r²SCAN+rVV10 gives Y4TeS2 (R-3m, no. 166) an E_form of -1.8 eV per atom.
r²SCAN gives strontium scandium nickel arsenide (Sr2ScNi3As4) (P-4m2, no. 115) a C11 of 145 GPa, a C12 of 58.7 GPa, a C13 of 56.9 GPa, a C33 of 129 GPa, a C44 of 54.4 GPa and a C66 of 36.1 GPa.
r²SCAN gives the Zr-Co-Zn compound ZrCo4Zn (F-43m, no. 216) a magnetisation μ0M of 0.84 T and a spin polarization at EF of -60 %.
r²SCAN predicts that ZnB3O4(OH)3 (P2_1/c, no. 14) has a principal component of the electric field gradient at the zinc site of 4.26 ×10²¹ V/m², a Zn quadrupolar asymmetry parameter ηQ of 0.20, an absolute value of the nuclear quadrupole coupling constant of zinc of 12.6 MHz and a highest-frequency Zn NQR line of 3.74 MHz.